Zn₄MgS₄Se (R3m) by GGA-PBEsol -> CBM effective mass 0.17 mₑ
Mo2SSe3, sheet by GGA-PBEsol -> CBM effective mass 0.60 mₑ